{"formula": "intermetallic EuIrPb", "sg": "P4/nmm", "case": "at 4 GPa", "xc": "LDA", "density of states within about 0.2 eV of the Fermi energy [states/eV per atom]": 1.769, "spin polarization near the Fermi level [%]": 65.94, "largest on-site spin moment [Bohr magnetons]": 6.601}
{"formula": "UCoP2", "sg": "P4/nmm", "case": "+3% uniaxial strain along [001]", "xc": "r2SCAN", "density of states within about 0.2 eV of the Fermi energy [states/eV per atom]": 0.631, "spin polarization near the Fermi level [%]": 61.98, "largest on-site spin moment [Bohr magnetons]": 2.128}
{"formula": "intermetallic Au2InBi", "sg": "P4/mmm", "case": "-2.25% uniaxial strain along [100]", "xc": "r2SCAN", "density of states within about 0.2 eV of the Fermi energy [states/eV per atom]": 0.419, "E_strain [meV/atom]": 0.248, "uniaxial stress σ (positive in tension) [GPa]": 0.035}
{"formula": "intermetallic Nb4Mn3Fe", "sg": "Pmmm", "case": "-0.8% biaxial strain in the (010) plane", "xc": "PBEsol", "density of states within about 0.2 eV of the Fermi energy [states/eV per atom]": 0.636, "spin polarization near the Fermi level [%]": 42.82, "largest on-site spin moment [Bohr magnetons]": 0.812, "E_strain [meV/atom]": 2.012, "mean in-plane stress (negative in compression) [GPa]": -2.757}
{"formula": "Ir7Ni2", "sg": "P-31m", "case": "on the lattice of Co7Ni2", "xc": "PBEsol", "density of states within about 0.2 eV of the Fermi energy [states/eV per atom]": 0.796, "Voigt–Reuss–Hill shear modulus [GPa]": 423.9, "VRH Young's modulus [GPa]": 1120, "elastic constant C11 [GPa]": 1770, "elastic constant C12 [GPa]": 794.4, "elastic constant C13 [GPa]": 628.1}
{"formula": "TiSn2Te2Se4", "sg": "C2/m", "case": "-3% biaxial strain in the (001) plane, other dimensions held", "xc": "rev-vdW-DF2", "remark": "doubtful: it relaxed to a cell whose proportions differ from the given one's by over 8%", "density of states within about 0.2 eV of the Fermi energy [states/eV per atom]": 0.605, "E_strain [meV/atom]": 17.40, "mean in-plane stress (negative in compression) [GPa]": -3.677}
{"formula": "intermetallic Ag7Al3", "sg": "C2/m", "xc": "BEEF-vdW", "remark": "doubtful", "density of states within about 0.2 eV of the Fermi energy [states/eV per atom]": 0.242}
{"formula": "Mo3Cr3Ge2", "sg": "R32", "xc": "PBEsol", "density of states within about 0.2 eV of the Fermi energy [states/eV per atom]": 0.666}
{"formula": "Sc5Pt4Sn", "sg": "P4/mmm", "case": "+2.4% uniaxial strain along [100]", "xc": "HSE06", "density of states within about 0.2 eV of the Fermi energy [states/eV per atom]": 0.394}
{"formula": "intermetallic Pd2AgAuZn", "sg": "Cmcm", "xc": "PBEsol", "density of states within about 0.2 eV of the Fermi energy [states/eV per atom]": 0.281}
{"formula": "intermetallic VCr7", "sg": "I4/mmm", "case": "at 4 GPa", "xc": "PBEsol", "density of states within about 0.2 eV of the Fermi energy [states/eV per atom]": 0.592}
{"formula": "intermetallic ScTa6Nb2", "sg": "P-3m1", "case": "-1% uniaxial strain along [11-20]", "xc": "PBEsol", "density of states within about 0.2 eV of the Fermi energy [states/eV per atom]": 1.238, "E_strain [meV/atom]": 0.735, "uniaxial stress σ (positive in tension) [GPa]": -1.270}
{"formula": "Y3Te2S2", "sg": "C2/m", "xc": "r2SCAN", "density of states within about 0.2 eV of the Fermi energy [states/eV per atom]": 0.356}
{"formula": "intermetallic W4Ni", "sg": "I4/m", "xc": "PBEsol", "remark": "doubtful: the average over energy may be far from the value at the Fermi level itself, and can even change the other way", "density of states within about 0.2 eV of the Fermi energy [states/eV per atom]": 0.944}
{"formula": "intermetallic PtRu8", "sg": "I4/mmm", "case": "on the lattice of PtNi8", "xc": "GAM", "density of states within about 0.2 eV of the Fermi energy [states/eV per atom]": 0.833}
{"formula": "intermetallic MgYRh2Ga2", "sg": "P-3m1", "xc": "PBEsol", "density of states within about 0.2 eV of the Fermi energy [states/eV per atom]": 0.330, "Voigt–Reuss–Hill shear modulus [GPa]": 54.77, "VRH Young's modulus [GPa]": 140.8, "elastic constant C11 [GPa]": 222.9, "elastic constant C12 [GPa]": 89.42, "elastic constant C13 [GPa]": 66.76}
{"formula": "intermetallic W2CrMn", "sg": "Fm-3m", "xc": "r2SCAN+SOC", "density of states within about 0.2 eV of the Fermi energy [states/eV per atom]": 0.743}
{"formula": "Ta2W3Co4", "sg": "P-3m1", "xc": "PBEsol+SOC", "density of states within about 0.2 eV of the Fermi energy [states/eV per atom]": 1.236, "largest on-site spin moment [Bohr magnetons]": 1.381, "largest orbital moment magnitude on any atom [Bohr magnetons]": 0.128}
{"formula": "intermetallic Sc4IrAg2Zn", "sg": "R-3m", "case": "at 8 GPa", "xc": "r2SCAN", "density of states within about 0.2 eV of the Fermi energy [states/eV per atom]": 0.616}
{"formula": "L10 IrNb", "case": "-2.4% biaxial strain in the (100) plane", "xc": "LDA", "density of states within about 0.2 eV of the Fermi energy [states/eV per atom]": 0.793, "average band velocity magnitude at E_F [10⁵ m/s]": 6.248}
{"formula": "strontium iron selenide SrFe2Se6", "sg": "P-31m", "case": "at 0.5 GPa", "xc": "r2SCAN", "density of states within about 0.2 eV of the Fermi energy [states/eV per atom]": 0.386, "spin polarization near the Fermi level [%]": -30.33, "largest on-site spin moment [Bohr magnetons]": 2.625}
{"formula": "intermetallic TaCuAl", "sg": "Imma", "xc": "HSE06", "density of states within about 0.2 eV of the Fermi energy [states/eV per atom]": 0.404, "Voigt–Reuss–Hill shear modulus [GPa]": 114.1, "VRH Young's modulus [GPa]": 281.3, "Poisson's ratio (Hill)": 0.233, "longitudinal wave speed c_L in a polycrystal [km s⁻¹]": 5.614, "transverse elastic wave velocity in the polycrystal [km s⁻¹]": 3.313}
{"formula": "intermetallic Ni4In5", "sg": "I4/mmm", "xc": "r2SCAN", "density of states within about 0.2 eV of the Fermi energy [states/eV per atom]": 0.534}
{"formula": "intermetallic Sc4CoCu2Ga", "sg": "R-3m", "case": "+1.2% biaxial strain in the (10-10) plane", "xc": "PBEsol", "density of states within about 0.2 eV of the Fermi energy [states/eV per atom]": 0.624, "E_strain [meV/atom]": 2.518, "mean in-plane stress (negative in compression) [GPa]": 2.009}